According to vdW-DF, ZrTi3O8 [Cmmm, orthorhombic] (remark: doubtful) has an electron effective mass m* of 1.06 m_0.
At the PBE+D3(BJ) level, SnCl4 [P2/c, monoclinic] (remark: doubtful) shows an orientationally averaged effective hole mass (harmonic average) of 1.998 m_0.
According to GGA-PBEsol, TiSiC2 [P3m1, trigonal] has a cell volume per atom of 12 Å3/atom.
At the r2SCAN+D3(BJ) level, WMo3S6Te2 [Imm2, orthorhombic] shows a cell volume per atom of 20 Å3/atom.
At the GGA-PBEsol level, HfZrSe4 [I-4m2, tetragonal] (under 1.5 GPa pressure) shows a cell volume per atom of 24 Å3/atom.
According to GGA-PBE, GePSe3 [C2/m, monoclinic] has an orientationally averaged effective hole mass (harmonic average) of 0.426 m_0.
At the GGA-PBE level, Na2WF4Cl2 [P4/mmm] shows an enthalpy of formation of -1.7 eV per atom.
According to vdW-DF-cx, Pb2Sn2Se3Te3 [Cm, monoclinic] (remark: doubtful: it includes the strain energy of another functional's geometry) has an enthalpy of formation of -0.2 eV per atom.
According to GGA-PBEsol, Li2La2Ti3Se10 [I4/mmm, tetragonal] (under 4 GPa pressure) has a cell volume per atom of 20 Å3/atom.
At the r2SCAN meta-GGA level, Mg3CdZn2Te6 [P3m1] shows an orientationally averaged effective hole mass (harmonic average) of 0.399 m_0.
According to GGA-PBE, GaAl2N3 [P3m1] (+3% uniaxial strain along [0001], other dimensions held) (remark: doubtful) has an orientationally averaged effective hole mass (harmonic average) of 0.532 m_0.
At the GFN1-xTB (tight binding) level, In8P7As [R3, rhombohedral] shows a shear modulus (VRH average) of 26.53 GPa, an E_VRH of 70.26 GPa, an elastic stiffness constant C11 of 96.94 GPa, an elastic stiffness constant C12 of 43.51 GPa, an elastic stiffness constant C13 of 51.21 GPa and an elastic stiffness constant C33 of 119.3 GPa.
According to GGA-PBE, InAlN2 [Pmc2_1, orthorhombic] ((001)-plane biaxial strain: +0.8%) has a maximum first-shell bond length around aluminum of 1.956 angstrom and a lattice strain perpendicular to the (001) planes of -0.469 %.
According to GGA-PBE, InBSb2 [R3m, rhombohedral] has a cell volume per atom of 27 Å3/atom.
According to GW (G0W0@PBE), InAl3N4 [Pm, monoclinic] has a calculated bandgap of 3.2 eV.
At the r2SCAN meta-GGA level, Ti4PdPt3Sn4 [P-43m] (+4.5% shear strain between [110] and [001]) shows a calculated bandgap of 0.7 eV.